DFT results

CoO8P2Sr2 (space group P21/c) by r2SCAN+U → G-modulus 31.9 GPa, tensile modulus 83.9 GPa, Poisson's ratio 0.31, volumetric mass density 4.00 g/cm^3, bulk modulus B 72.6 GPa, universal elastic anisotropy (AU) 0.56
KNaO5Si2 (space group P21/c) by r2SCAN + spin-orbit coupling → r2SCAN gap with SOC 5.36 eV